VCr5 (Cmmm, No. 65), (010) face, film 18.0 angstroms in thickness | r2SCAN+rVV10 | surface formation energy: 3.9 J/m²
ZrTiTe4 (P2/m, No. 10), Co at the Ti position (Co_Ti), 1 out of 4 | optB86b-vdW | N(E) within ~0.4 eV of E_F: 0.476 states/eV per atom
InGa2N2As (P3m1, No. 156), neutral missing Ga atom (V_Ga) (next to 4 N), supercell of 48 atoms | r2SCAN (remark: doubtful) | total magnetic moment per cell: 1 Bohr magnetons
Sn5Ge9Si2 (Cm, No. 8), neutral missing Sn atom (V_Sn) (site 2 of 5), supercell of 48 atoms | PBEsol | N(E) within ~0.4 eV of E_F: 0.175 states/eV per atom
Y3Sn7 (Cmmm, No. 65), neutral missing Sn atom (V_Sn) (site 2 of 4), supercell of 30 atoms, under yttrium-rich conditions | HSE06 (remark: doubtful: it includes the strain energy of another functional's geometry) | E_form: 0.8 eV
Ag3Te2 (P2, No. 3), Au at the Ag position (Au_Ag) (10-fold site), 1 out of 18 | PBEsol | N(E) within ~0.4 eV of E_F: 0.445 states/eV per atom
V2AlC MAX phase (P63/mmc), Sb substituting for Al, 1 in 8 | HSE06 | N(E) within ~0.4 eV of E_F: 0.418 states/eV per atom
Sc2InN3 (Pmmm), neutral Sc vacancy (site 2 of 3), 48-atom cell, from the pure elements | r2SCAN | E_form: 9.6 eV
In5GaP2As4 (P3m1, No. 156) | r2SCAN-L | computed gap between the highest occupied and lowest unoccupied levels: 0.020 eV
CaPdGe (P21/c), (010) surface, 11.4 Å film | PBEsol | work function Φ: 3.5 eV
Ti3Nb2Al2 (R-3m, No. 166) | LAK | N(E) within ~0.4 eV of E_F: 0.937 states/eV per atom
SrPdSi3 (I4mm, No. 107), (100) face, film 10.7 angstroms in thickness | r2SCAN+SOC (remark: doubtful: it includes the strain energy of another functional's geometry) | surface formation energy: 0.9 J/m²
double perovskite Ba2CaTeO6, (110) face, film 8.9 angstroms in thickness | HSE06 | computed VBM–CBM gap: 3.6 eV
Sc3Ir2Co (Cmmm, No. 65), (010) face, film 20.1 angstroms in thickness | PBEsol | N(E) within ~0.2 eV of E_F: 0.569 states/eV per atom | spin polarisation near the Fermi level: -0.58 % | largest local spin magnetic moment μ_spin: 0.424 Bohr magnetons
Ga2Al2AsSb3 (P1, No. 1), neutral antisite Ga on the Al sublattice (Ga_Al) (next to 1 As and 3 Sb), supercell of 32 atoms | HSE06 | computed largest gap near E_F: 1.002 eV | computed gap between the highest occupied and lowest unoccupied levels: 1.002 eV
Al3BP3As (Pmm2, No. 25), (100) face, film 9.2 angstroms in thickness | PBEsol | IP: 5.1 eV